formula  space group  method  volume [Å³ per atom]
Ti2InN  P63/mmc  MS-PBEl  14.4